As2BaIr (No. 63), (001) surface, film thickness 9.0 Å
functional: r²SCAN
average nearest-neighbor distance ⟨dNN⟩: 2.672 angstrom
vertical distance between the film's topmost and bottommost nuclei: 7.248 angstrom
shortest interatomic distance d_min: 2.392 angstrom

AlBaCu2, (10-10) slab, ~7 Å thick, indexed on the ordered crystal's axes, outermost Cu replaced by Co
functional: PBEsol
average nearest-neighbor distance ⟨dNN⟩: 2.481 angstrom
thickness excluding van der Waals radii: 6.348 angstrom
shortest interatomic distance between a substituted site and the remainder of the film: 2.317 angstrom